First-principles data

r²SCAN run on wurtzite gallium nitride, Rh_Ga defect, ground-state configuration in each charge state (remark: not checked against measurements) finished: defect relaxation volume in charge state -1 at EF = E_VBM = 6.1 Å^3, Ω_rel for q = -1 with EF at the conduction-band minimum = 0.4 Å^3, slope of defect formation energy vs. (001) biaxial tensile strain, charge state -1, Fermi level at VBM = -81 meV/%, ∂E_form/∂ε for [100] uniaxial loading with free lateral relaxation, tensile strain positive, charge -1, Fermi energy at the VBM = -27 meV/%
DD-r2SCAN run on InGaZnO4 in P2/m, W on In's site next to Zn on Ga's site, with its cations ordered, in its lowest form at each charge (remark: not checked against measurements) finished: defect relaxation volume in charge state +1 at EF = E_VBM = 3.5 Å^3, Ω_rel for q = +1 with EF at the conduction-band minimum = 7.2 Å^3
HSE run on monoclinic HfO2 in P21/c, interstitial Mo, in its lowest form at each charge (remark: the spin is unsure; not checked against measurements) finished: V_rel (q = 0) = 14.5 Å^3, formation energy sensitivity to equibiaxial tensile strain in the (001) plane for the defect with charge 0, ∂E_form/∂ε = -76 meV/%, strain coefficient of the formation energy for uniaxial stress along [100], tension positive, charge state q = 0 = -76 meV/%
r²SCAN run on TiSi (titanium monosilicide) in No. 62, C_Si defect finished: point-defect relaxation volume from a 192-site supercell calculation = -11.0 Å^3, distance from the point-defect atom to the closest silicon atom = 2.32 Å, Bader charge on the C point-defect atom = -1.77 e
DD-r2SCAN run on beta-silicon nitride in No. 176, S_N defect, ground-state configuration in each charge state (remark: not checked against measurements) finished: defect relaxation volume in charge state -3 at EF = E_VBM = 2.5 Å^3, Ω_rel for q = -3 with EF at the conduction-band minimum = -4.3 Å^3, slope of defect formation energy vs. (001) biaxial tensile strain, charge state -3, Fermi level at VBM = 199 meV/%, strain sensitivity of the defect formation energy under [100] uniaxial tensile stress, signed minimum over orientations (q = -3, Fermi level at VBM) = -4 meV/%, formation energy change per unit tensile strain under [100] uniaxial stress, highest value over orientations, q = -3, EF at the valence band maximum = 117 meV/%
RPBE run on W (tungsten) in No. 229, Hf_W defect (remark: the same calculation in PBEsol missed its lab check) finished: V_rel = 3.9 Å^3, dE_f/dε for biaxial strain in the (110) plane, tension positive = -84 meV/%, strain coefficient of the formation energy for uniaxial stress along [100], tension positive = -32 meV/%
HSE run on monoclinic ZrO2 in P21/c, Os on Zr's site, in its lowest form at each charge (remark: not checked against measurements) finished: V_rel (q = 0) = -1.5 Å^3
HSE run on quartz (silica) in No. 154, He_i defect, in the lowest-energy configuration along its migration path (remark: not checked against measurements) finished: V_rel (q = 0) = 9.1 Å^3
r²SCAN run on MoN (molybdenum mononitride) in No. 62, H_i defect, other low-energy H position, CN = 1 (N), 1.08 Å to the nearest regular N lattice site (remark: rough, from a coarse k-mesh) finished: V_rel = 4.4 Å^3
DD-r2SCAN run on MgO (magnesium oxide) in No. 225, F_O-N_O associate, ground-state configuration in each charge state (remark: the pair may not be bound; not checked against measurements) finished: defect relaxation volume in charge state +2 at EF = E_VBM = 7.6 Å^3, Ω_rel for q = +2 with EF at the conduction-band minimum = 28.3 Å^3
r²SCAN run on 2H-aluminum nitride, Hf_i defect, in the lowest-energy configuration along its migration path (remark: a rival form or path lies close; not checked against measurements) finished: defect relaxation volume in charge state +2 at EF = E_VBM = 23.4 Å^3, Ω_rel for q = +2 with EF at the conduction-band minimum = 36.9 Å^3
GGA-PBEsol run on rock-salt tantalum carbide, Vac_C defect (remark: not checked against measurements) finished: V_rel = -1.5 Å^3, dE_f/dε for biaxial strain in the (001) plane, tension positive = 53 meV/%, strain coefficient of the formation energy for uniaxial stress along [100], tension positive = 23 meV/%